Computed values

1. SnSrO<sub>2</sub> [P2<sub>1</sub>/m, no. 11], +0.75% shear strain between [001] and [010]: GGA-PBEsol average distance from each atom to its closest neighbor 2.148 Å, shortest Sn–neighbor distance in the first coordination shell 2.039 Å, first-shell Sn bond distance (max.) 2.263 Å
2. Au3In3N2Sb2 [P4mm], on the lattice of Au3In3N2Bi2: GGA-PBEsol average distance from each atom to its closest neighbor 2.390 Å, mean first-shell distance at the Sb site 3.392 Å